crystal  space group  system  theory  remark  formation energy E_f [eV]
Mg3S2Se  Cc  neutral S vacancy (V_S) (site 2 of 2), vs. pure elements, 48 atoms/cell  BLYP  doubtful: it includes the strain energy of another functional's geometry  4.37